Computed values

1. rearrangement of adsorbed Ta(NH₂)Cl₄ to adsorbed Ta(HCl)(NH)Cl₃ on the N-terminated (101̄1) surface of ε-TaN: harmonic transition-state theory on r2SCAN+rVV10//rev-vdW-DF2 (remark: the same calculation in rev-vdW-DF2 missed its lab check on barriers; the barrier may be far too high, as the path may not begin at the reactant's lowest pose) log₁₀ of the backward rate constant k_b (s⁻¹) at 300 °C 9.1
2. elementary step Al(CH₃)Cl₂* → Al(CH₃)Cl* + Cl* at the Al/Rh-terminated (110) surface of RhAl: harmonic transition-state theory on rev-vdW-DF2 (remark: this method missed its lab check on barriers; no saddle was found on the path) 300 °C reverse rate constant per site at unit coverages, log10(k/s⁻¹) 12.4, log10 of the reactive sticking coefficient at 300 °C 0.0
3. the reaction Al(acac)Cl2* → AlCl2* + acac* on Al/Ir-terminated IrAl(110), acac: acetylacetonate: harmonic transition-state theory on RPBE//rev-vdW-DF2 300 °C reverse rate constant per site at unit coverages, log10(k/s⁻¹) 10.7, log10 of the reactive sticking coefficient at 300 °C -14.4
4. reaction Ir(C2H4)2(Cp)* → Ir(cyclo[CCHCHCHCH])(C2H4)2* + H* on Si-terminated IrSi(011) (axes b < a < c): harmonic transition-state theory on RPBE//rev-vdW-DF2 300 °C reverse rate constant per site at unit coverages, log10(k/s⁻¹) -2.7, log10 of the reactive sticking coefficient at 300 °C -16.1
5. reaction Al(CH3CH(CH2)CH3)3* + TiCpCl3* → Al(CH3CH(CH2)CH3)3Cl* + TiCpCl2* on Al-terminated γ-TiAl(110): harmonic transition-state theory on optB88-vdW//rev-vdW-DF2 (remark: the same calculation in rev-vdW-DF2 missed its lab check on barriers; the program warned about an electronic state; only an estimate, as no saddle converged) 300 °C reverse rate constant per site at unit coverages, log10(k/s⁻¹) -1.5
6. SiC(CH₃)(NCH₃)₂* → Me-amd* + Si* on the Ir(111) surface, Me-amd: N,N'-dimethylacetamidinate: harmonic transition-state theory on RPBE//rev-vdW-DF2 (remark: no saddle was found on the path) 300 °C reverse rate constant per site at unit coverages, log10(k/s⁻¹) -14.3
7. SiI₃CH₃(ads) → SiI₂CH₃(ads) + I(ads) on TiSi(210) (Si termination, b < c < a setting): harmonic transition-state theory on r2SCAN+rVV10//rev-vdW-DF2 (remark: the same calculation in rev-vdW-DF2 missed its lab check on barriers; the saddle is mainly another motion than the bond's breaking) 300 °C reverse rate constant per site at unit coverages, log10(k/s⁻¹) 4.4, log10 of the reactive sticking coefficient at 300 °C 0.0
8. reaction Al(CH3)(Cp)* → Al(CH3)* + (Cp)* on Al-terminated θ-CuAl2(001): harmonic transition-state theory on RPBE//rev-vdW-DF2 300 °C reverse rate constant per site at unit coverages, log10(k/s⁻¹) 7.7